DFT results

β-acetonitrile (C2H3N) (Cmc21), at 1 GPa / r2SCAN+D4 / m_e* 1.10 m0
GaBr2I (P63/mmc, #194) / r²SCAN (remark: doubtful: it relaxed to a cell whose proportions differ from the given one's by over 8%) / m_e* 0.55 m0
C23H12F3NO6S4 (P-1, #2) / HSE06+D3(BJ) / m_e* 4.74 m0
Cd3Be5S4Se4 (P3m1, #156), P = 8 GPa / r2SCAN+D4 / m_e* 0.33 m0
barium arsenide (BaAs3) (P21/c, #14) / r²SCAN (remark: doubtful) / m_e* 0.63 m0
C4MnNS5 (C2/c, #15) / rVV10 / m_e* 2.04 m0
C2H4P4 (Cc), at 1.5 GPa / rVV10 / m_e* 0.68 m0
calcium titanium chloride (CaTiCl6) (R-3, #148) / HLE17 (remark: doubtful) / m_e* 3.91 m0
cesium beryllium arsenide (CsBe4As3) (P4/mmm, #123), under uniaxial strain of +3% in the [001] direction / mBEEF / m_e* 0.40 m0
CuNCO (Cm, #8), under uniaxial strain of +2.4% in the [010] direction / TASK (remark: doubtful) / m_e* 2.04 m0
Bi3ScS3Te3 (Pm, #6) / r2SCAN+rVV10 (remark: doubtful) / m_e* 0.30 m0
zinc cadmium mercury selenide (Zn2CdHgSe4) (I-42m, #121) / mTASK / m_e* 0.14 m0